Calculated properties

- H_i in a-In-Ga-Zn-O (In:Ga:Zn = 3:1:2), averaged across sites: r²SCAN (remark: a learned potential made the glass; probably too shallow; leaves out levels buried in the valence band, so may be too shallow) filled Kohn-Sham level of H relative to the conduction band minimum, charge -1 -0.93 eV
- H_i in a-In-Ga-Zn-O (In:Ga:Zn = 1:3:2), 4-site average, local environment 1 Ga + 1 Zn: HSE (remark: a learned potential made the glass; probably too shallow; leaves out levels buried in the valence band) filled Kohn-Sham level of H relative to the conduction band minimum, charge -1 -2.31 eV
- interstitial H in amorphous In-Ga-Zn oxide (In:Ga:Zn = 3:2:1), mean over sites: HSE06 (relaxed in HSE06) (remark: a learned potential made the glass; probably too shallow; leaves out levels buried in the valence band, so may be too shallow) filled Kohn-Sham level of H relative to the conduction band minimum, charge -1 -2.00 eV
- H interstitial in amorphous InGaZnO4, averaged over 8 sites, each with 2 In neighbours: HSE (remark: a learned potential made the glass; probably too shallow; leaves out levels buried in the valence band) filled Kohn-Sham level of H relative to the conduction band minimum, charge -1 -2.14 eV
- interstitial H in amorphous In-Ga-Zn oxide (In:Ga:Zn = 4:1:1), mean over sites: r²SCAN (remark: a learned potential made the glass; probably too shallow; leaves out levels buried in the valence band, so may be too shallow) filled Kohn-Sham level of H relative to the conduction band minimum, charge -1 -0.87 eV
- interstitial H in amorphous In-Ga oxide (In:Ga = 1:2), mean over 3 sites with 2 In + 1 Ga around the site: HSE (remark: a learned potential made the glass; probably too shallow; leaves out levels buried in the valence band) filled Kohn-Sham level of H relative to the conduction band minimum, charge -1 -2.50 eV
- H_i in a-In-Ga-Zn-O (In:Ga:Zn = 1:1:2), averaged over 7 sites, each with 2 Zn neighbours: HSE (remark: a learned potential made the glass; probably too shallow; leaves out levels buried in the valence band) filled Kohn-Sham level of H relative to the conduction band minimum, charge -1 -1.95 eV
- H_i in a-In-Ga-Zn-O (In:Ga:Zn = 3:1:1), 7-site average, local environment 1 In + 1 Zn: HSE (remark: a learned potential made the glass; probably too shallow; leaves out levels buried in the valence band) filled Kohn-Sham level of H relative to the conduction band minimum, charge -1 -1.71 eV
- interstitial H in amorphous Ga-Zn oxide (Ga:Zn = 5:1), mean over sites: HSE06 (relaxed in HSE06) (remark: a learned potential made the glass; probably too shallow; leaves out levels buried in the valence band, so may be too shallow) filled Kohn-Sham level of H relative to the conduction band minimum, charge -1 -2.79 eV
- H_i in a-In-Ga-Zn-O (In:Ga:Zn = 5:1:6), averaged across sites: HISS (remark: a learned potential made the glass; leaves out levels buried in the valence band, so may be too shallow) filled Kohn-Sham level of H relative to the conduction band minimum, charge -1 -2.50 eV
- interstitial H in amorphous In-Ga oxide (In:Ga = 2:1), mean over 3 sites with 1 In around the site: HSE (remark: a learned potential made the glass; probably too shallow; leaves out levels buried in the valence band) filled Kohn-Sham level of H relative to the conduction band minimum, charge -1 -1.78 eV
- interstitial H in amorphous In-Ga-Zn oxide (In:Ga:Zn = 5:1:3), mean over sites: HSE (remark: a learned potential made the glass; probably too shallow; leaves out levels buried in the valence band, so may be too shallow) filled Kohn-Sham level of H relative to the conduction band minimum, charge -1 -1.60 eV